Simulation summary

Q: What does MACE-MPA-0+D3(BJ) (machine-learned potential) give for CdInGaGeN4 (I-4)?
A: The average volume per atom is 13 Å³/atom.

Q: What does PET-OMat-S (machine-learned potential) give for Al8 Co1 Cu4 Rh3 (#44)?
A: The average volume per atom is 13 Å³/atom.

Task: estimate the r²SCAN result for MgZnO2 (I41/amd).
Answer: average volume per atom 10 Å³/atom

Q: What does r²SCAN+rVV10+SOC give for Ta5Mo (Cmmm)?
A: The average volume per atom is 17 Å³/atom.

Task: estimate the GGA-PBEsol result for Ag1 Hg1 Li1 S3 Sn1 Te1 (#1).
Answer: average volume per atom 25 Å³/atom

Task: estimate the GGA-PBEsol result for Au2 Cu7 Ti1 (#12).
Answer: average volume per atom 13 Å³/atom

Q: What does r²SCAN give for Bi1 Cs2 Na2 Sb1 Tl2 (#6)?
A: The average volume per atom is 41 Å³/atom.

Task: estimate the GGA-PBEsol result for Ti4SnBiN2 (P-6m2).
Answer: average volume per atom 15 Å³/atom

Q: What does PET-OMAD-S (machine-learned potential) give for ordered NbW$_{0.2}$Mo$_{0.8}$ (#123)?
A: The average volume per atom is 16 Å³/atom.

Q: What does Stillinger-Weber (force field) give for ordered ZnSe$_{0.25}$S$_{0.75}$ (#8)?
A: The average volume per atom is 21 Å³/atom.

Q: What does GGA-PBEsol give for Ta1 V1 W4 (#123)?
A: The average volume per atom is 15 Å³/atom.

Task: estimate the HSE06+D3 result for HfPt2S6 (R-3).
Answer: average volume per atom 21 Å³/atom

Q: What does PET-OMat-S+D3(BJ) (machine-learned potential) give for LiMgCl2Br (P21/m)?
A: The average volume per atom is 21 Å³/atom.

Q: What does r²SCAN give for Co5 Ir1 Ti4 V2 (#8)?
A: The average volume per atom is 13 Å³/atom.

Q: What does GGA-PBEsol give for Ba1 O6 Pb1 Sn1 Ti1 (#47)?
A: The average volume per atom is 13 Å³/atom.

Q: What does PET-OMat-S (machine-learned potential) give for Pd3 Te2 (#155)?
A: The average volume per atom is 22 Å³/atom.

Q: What does MACE-MPA-0 (machine-learned potential) give for Ag1 Cd1 Cu1 Se4 Sn1 (#5)?
A: The average volume per atom is 27 Å³/atom.

Task: estimate the GGA-PBEsol result for Cu2 Ge1 Hg1 S1 Se3 (#8).
Answer: average volume per atom 22 Å³/atom

Q: What does GGA-PBEsol give for La1 Pd1 Si1 (#43)?
A: The average volume per atom is 22 Å³/atom.

Task: estimate the r²SCAN result for BaSrZnP2 (Cmc21).
Answer: average volume per atom 27 Å³/atom

Task: estimate the r²SCAN result for Ce1 Os2 Si2 (#139).
Answer: average volume per atom 17 Å³/atom

Task: estimate the r²SCAN result for LiYS2 (I41/amd).
Answer: average volume per atom 21 Å³/atom

Task: estimate the HSE result for Ir2 Ni1 Si2 (#12).
Answer: average volume per atom 13 Å³/atom

Q: What does PET-OMat-S (machine-learned potential) give for PtNi3Si4 (P21/m)?
A: The average volume per atom is 13 Å³/atom.